Calculated properties

* zincblende MgSe, (110) slab, 12.6 Å thick film: r2SCAN surface energy 0.54 J/m2